When the (11-20) facet of cesium dichloroiodate (R-3m) (film thickness 12.0 Å) is calculated with PBE+D3(BJ), the ionization energy is 5.7 eV.